DFT results

TcKCl3 in C2/c, No. 15 / r²SCAN+rVV10 / formation energy -1.5 eV/atom